{"formula": "SrCoO6Br", "sg": "P312", "case": "+0.5% axial strain in the [0001] direction", "xc": "DFT-PBEsol", "remark": "without LO-TO splitting", "highest phonon wavenumber at q = 0 (without LO–TO splitting) [cm^-1]": 692}
{"formula": "Sc4Nb4Sn3Ge", "sg": "I4mm", "xc": "r²SCAN+SOC", "formation enthalpy [eV per atom]": -0.54}
{"formula": "InAl3P2As2", "sg": "Cmm2", "case": "with the lattice vectors of InAl3P2Sb2", "xc": "GW (G0W0 from HSE06)", "calculated E_gap [eV]": 1.90}
{"formula": "Ga2MoWO8F2", "sg": "P-4m2", "case": "-1.6% axial strain in the [100] direction", "xc": "DFT-HSE06", "lowest q = 0 optical phonon frequency ν_opt (minus sign if imaginary) [cm^-1]": -63.26}
{"formula": "V4InGeN2", "sg": "P-6m2", "xc": "MS-B86bl", "density of states N(E) averaged over approximately EF ± 0.2 eV [states/eV per atom]": 0.779}
{"formula": "TiTa2W3", "sg": "Cmm2", "xc": "DFT (LDA)", "formation enthalpy [eV per atom]": -0.02}
{"formula": "Hf2SnS4TeSe", "sg": "Cm", "case": "under +2.25% shear between [100] and [010]", "xc": "r²SCAN+D3(BJ)", "lowest q = 0 optical phonon frequency ν_opt (minus sign if imaginary) [cm^-1]": 45.51}
{"formula": "Cs2TiF4Cl2", "sg": "C2/m", "case": "at 3 GPa", "xc": "DFT-HSE06", "remark": "without LO-TO splitting", "highest phonon wavenumber at q = 0 (without LO–TO splitting) [cm^-1]": 597}
{"formula": "Al2Se2S", "sg": "Cm", "xc": "MACE-MPA-0+D3(BJ) (machine-learned potential)", "bulk modulus B [GPa]": 40}
{"formula": "YMgPd6", "sg": "P4/mmm", "xc": "DFT-r2SCAN", "ρ_calc [g/cm3]": 9.620, "average nearest-neighbor distance ⟨dNN⟩ [Å]": 2.792, "a [Å]": 4.042, "cell parameter along the c axis [Å]": 7.943, "avg. NN distance at the Y site (12 neighbors) [Å]": 2.885}
{"formula": "MgZn4Se5", "sg": "I-4m2", "case": "biaxially strained by -4.5% in the (001) plane, cell otherwise fixed", "xc": "DFT-PBEsol", "remark": "without LO-TO splitting", "highest phonon wavenumber at q = 0 (without LO–TO splitting) [cm^-1]": 380}
{"formula": "Heusler TiCo2Al", "sg": "Fm-3m", "case": "-1% axial strain in the [110] direction", "xc": "DFT (LDA)", "total magnetic moment per atom [Bohr magnetons per atom]": 0.17, "measured": "unstrained TiCo2Al (L2_1, Fm-3m): saturation moment per atom 0.175 μB"}